Computed values

cubic ordered Cd0.5Zn0.5Sc2O4 (F-43m), +1.5% shear strain between [110] and [001]; PET-OMAD-S+D3(BJ) (machine-learned potential); energy relative to the unstrained cell 0.654 meV/atom; shear stress 1.157 GPa
trigonal ordered TlGaS0.75Se1.25 (P3m1), +1% biaxial strain in the (0001) plane; LDA; energy relative to the unstrained cell 1.326 meV/atom; mean in-plane stress, positive in tension 0.831 GPa
α-lead(II) fluoride (Pnma), +2.4% biaxial strain in the (001) plane; PET-OMAD-S (machine-learned potential); energy relative to the unstrained cell 4.141 meV/atom; mean in-plane stress, positive in tension 1.689 GPa
tellurium-I, -2.25% uniaxial strain along [11-20], other dimensions held; PET-OMAD-S (machine-learned potential); energy relative to the unstrained cell 2.347 meV/atom; uniaxial stress, positive in tension -1.013 GPa
dhcp copper, +1% uniaxial strain along [11-20]; PET-OMat-S (machine-learned potential); energy relative to the unstrained cell 0.470 meV/atom; uniaxial stress, positive in tension 1.244 GPa
monoclinic SnGeSiS6 (Cc), -3% biaxial strain in the (001) plane; PET-OMat-S (machine-learned potential); energy relative to the unstrained cell 5.412 meV/atom; mean in-plane stress, positive in tension -1.077 GPa
orthorhombic perovskite magnesium metagermanate, +3% uniaxial strain along [001]; MACE-MPA-0 (machine-learned potential); energy relative to the unstrained cell 7.300 meV/atom; uniaxial stress, positive in tension 8.035 GPa
24R-silicon carbide, +2.4% biaxial strain in the (0001) plane; MACE-MPA-0 (machine-learned potential); energy relative to the unstrained cell 20.99 meV/atom; mean in-plane stress, positive in tension 12.73 GPa
CsCl-type iron monoaluminide, +1.6% biaxial strain in the (001) plane, other dimensions held; PET-OMat-S (machine-learned potential); energy relative to the unstrained cell 6.505 meV/atom; mean in-plane stress, positive in tension 5.297 GPa
rhombohedral Ba2LaTaO6 (R-3), +4.5% biaxial strain in the (0001) plane; PET-OMAD-S (machine-learned potential); energy relative to the unstrained cell 41.87 meV/atom; mean in-plane stress, positive in tension 8.686 GPa
trigonal InGa2As2Sb (P3m1), -1% biaxial strain in the (10-10) plane; LDA; energy relative to the unstrained cell 1.976 meV/atom; mean in-plane stress, positive in tension -1.202 GPa
trigonal MgZn5O6 (P-3m1), -2% uniaxial strain along [11-20]; PET-OMAD-S (machine-learned potential); energy relative to the unstrained cell 2.830 meV/atom; uniaxial stress, positive in tension -4.818 GPa
monoclinic ordered Sc0.4In0.4Al0.2N (C2/m), -0.75% uniaxial strain along [010]; CHGNet 0.3.0 (machine-learned potential); energy relative to the unstrained cell 0.308 meV/atom; uniaxial stress, positive in tension -1.209 GPa
ordered HfS0.5Se1.5, two-dimensional crystal, +3% biaxial strain in its plane; CHGNet 0.3.0 (machine-learned potential); energy relative to the unstrained cell 7.498 meV/atom; mean in-plane stress, positive in tension 1.033 N/m
In3GaSbP3 (R3m), -1% biaxial strain in the (0001) plane; PET-OMAD-S (machine-learned potential); energy relative to the unstrained cell 1.876 meV/atom; mean in-plane stress, positive in tension -1.155 GPa
rhombohedral PbCdSSe (R3m), +1% uniaxial strain along [0001]; MACE-MPA-0 (machine-learned potential); energy relative to the unstrained cell 0.394 meV/atom; uniaxial stress, positive in tension 0.494 GPa
ZrSnS4, two-dimensional crystal, +3% uniaxial strain in its plane, at right angles to a shortest lattice vector, other dimensions held; PET-MAD-S 1.6+D3(BJ) (machine-learned potential); energy relative to the unstrained cell 6.555 meV/atom; uniaxial stress, positive in tension 1.794 N/m
monoclinic ordered Hf0.25Zr0.25Ti0.5N (Cm), +1.5% uniaxial strain along [010]; PET-MAD-S 1.6 (machine-learned potential); energy relative to the unstrained cell 2.220 meV/atom; uniaxial stress, positive in tension 4.489 GPa
hexagonal Ti3Co3Ge2Si (P-6), +2% biaxial strain in the (0001) plane, other dimensions held; PET-MAD-S 1.6 (machine-learned potential); energy relative to the unstrained cell 11.53 meV/atom; mean in-plane stress, positive in tension 6.710 GPa
monoclinic Hf2Zr3Ti2N7 (C2/m), -2% uniaxial strain along [001]; SevenNet-0 (machine-learned potential); energy relative to the unstrained cell 4.618 meV/atom; uniaxial stress, positive in tension -6.565 GPa
LaYTa2O8 (P2), +1% biaxial strain in the (010) plane; GGA-PBEsol; energy relative to the unstrained cell 2.297 meV/atom; mean in-plane stress, positive in tension 3.041 GPa
rhombohedral ScGaO3 (R32), +1.2% biaxial strain in the (0001) plane; r²SCAN; energy relative to the unstrained cell 3.822 meV/atom; mean in-plane stress, positive in tension 4.731 GPa
rhombohedral ScGa3O6 (R3), +2.25% uniaxial strain along [11-20], other dimensions held; GFN1-xTB (tight binding); energy relative to the unstrained cell 3.445 meV/atom; uniaxial stress, positive in tension 4.700 GPa
cubic Pr3InN (Pm-3m), +1.6% biaxial strain in the (001) plane, other dimensions held; PET-OMat-S (machine-learned potential); energy relative to the unstrained cell 6.900 meV/atom; mean in-plane stress, positive in tension 2.551 GPa